DFT results

Formula; Symmetry; System; Method; Remark; Result
Mo; Im-3m; cleavage along a (100) plane doped with Al at Mo sites, 2.52 Al atoms/nm² (1 per 4 primitive surface cells), charge-neutral supercell, cleaved between atomic layers 1.58 Å apart; PBEsol on rescaled r²SCAN geometries; "not checked against measurements; may be of another magnetic state"; "change in rigid work of separation per Al atom relative to the pure crystal -1.50 eV; peak cohesive stress in unrelaxed cleavage, approximated by the stress at r2SCAN's peak-stress opening 40.3 GPa; relative change in cohesive strength vs. the pure crystal (estimated at the r2SCAN peak-stress separation) -4.4 %"
Fe; Im-3m; cleavage through a sheet of Al on Fe sites in the (100) plane, 3.22 Al per nm² or 1 per 4 primitive cells of the plane, neutral cell, cut between atomic planes 1.39 Å apart; RPBE on rescaled PBEsol geometries; not checked against measurements; "change in rigid work of separation per Al atom relative to the pure crystal -0.57 eV; rigid-block cohesive strength estimated at the separation of maximum traction in PBEsol 27.5 GPa; peak traction change Δσ_max/σ_max,0 relative to the pure crystal (estimated at the PBEsol peak opening) -9.1 %"